[r2SCAN+rVV10] freestanding (111)-oriented HfO2 thin film 5 cation layers thick, cut from the ferroelectric orthorhombic Pca2_1 phase, polarization along c, HF adsorbed on both sides, 1 per side per 45 Å² surface cell (remark: not checked against measurements; includes the effect of the field from its faces' net charge): excess energy per surface area (mean of both faces, relative to the crystal and free HF at 0 K) = 0.939 J/m², energy relative to the bulk monoclinic (P21/c) phase and free HF at 0 K = 308.0 meV per cation, energy change from the bare film (per HF taken up, negative if favorable) = -2.311 eV
[LAK ΔSCF on r2SCAN geometries] orthorhombic Hf0.5Zr0.5O2 thin film between (111)-oriented TiN electrodes, O atom (bonded to 3 Ti at 1.99 to 2.13 Å and 1 Zr at 2.03 Å; 1.1 Å outside the electrode's outer plane that the polarization points towards) in a stack (remark: atoms' shifts narrowly missed their lab check; one small model of the interface; the stack's own moments are left out; the oxide's binding energies are probably too high): core-level O 1s binding energy (from the Fermi level, calibrated to one measured line) = 531.01 eV
[r2SCAN meta-GGA] low-density amorphous InGaZnO4 (5.53 g/cm³), O atom (bonded to 2 In, 1 Ga and 1 Zn; to 1 In, 1 Ga and 1 Zn without the defect; 3.76 Å from the defect) at interstitial H (charge +1; as a hydroxyl; nearest metals Ga at 2.5 Å, In at 2.7 Å, In at 2.7 Å, In at 2.8 Å and Zn at 3.1 Å) (remark: not checked against measurements; a learned potential made the glass; without the cell's charged background, about 0.2 eV higher per unit of positive charge; with the core hole its sign may differ): initial-state O 1s binding-energy shift (relative to its element's mean in the defect-free film) = 0.03 eV, initial-state O 1s binding-energy shift (relative to the same atom without the defect) = -0.05 eV
[r2SCAN+rVV10] dual cation-doped m-ZrO2 (P21/c) with Gd on 3.12% and Ga on 3.12% of cation sites and charge-compensating vacancies on 1.56% of O sites, fully relaxed, single Zr30GdGaO63 SQS (remark: not checked against measurements): energy relative to the polar Pca21 phase = -26.2 meV per formula unit
[optB88-vdW on rev-vdW-DF2 geometries] (100) face of bare copper, ordered monolayer of the thiol C4H10S (R-SH → RS* + ½ H2, R = butyl), 4.51 × 10¹⁴ molecules/cm², 2 per cell (remark: not checked against measurements; without the metal adatoms that real thiolates bind): reaction energy per molecule (from the uncoated surface and the gas, negative if favourable) = -1.80 eV
[PBEsol on r2SCAN geometries] Si_Ti substitutional defect in amorphous Ti42Si8N50, mean of the per-site values (remark: not checked against measurements; a learned potential made the glass; sites were chosen for an easy hop of the host's atom): barrier to hop into a neighbouring Ti vacancy = 1.16 eV
[ωB97M-V//ωB97X-D3(BJ)] gas-phase dissociative ionization e⁻ + SnCl2(py) → SnCl(py) + Cl⁺ + 2 e⁻, py: pyridine (remark: not checked against measurements): thermochemical threshold energy at 0 K = 17.12 eV
[ωB97X-D3(BJ)] gaseous RuH(C2H5)(NH2)Cp(CO): dipole moment = 2.44 D